Simulation summary

When the (001) Ba6Ag2N surface in P21/c (Ba-terminated, with 2 Ag beneath) is calculated with DFT-r2SCAN, the electron work function is 2.33 eV.
We ran r2SCAN with HSE06 band edges on a Mg dopant on an In site (Mg_In) in CuInSiS4 in I-4 (remark: further charges may be stable) and found that its no. of unpaired electrons for defect charge 0 is 1 and its no. of unpaired electrons for defect charge -1 is 0.00.
When the (010) orthorhombic zinc tantalate surface (terminated by 2 O, with Ta beneath, from the bulk band edges) is calculated with DFT-HSE06, the electron affinity (EA) is 4.48 eV.
We ran DFT-r2SCAN on the (100) Ag2ZnZr2F14 surface in C2/m (terminated by F (out of AgF3), with AgF2 (out of AgF3) and Zr beneath) and found that its outward shift δz of outer F atoms with respect to mid-slab is 0.02 Å.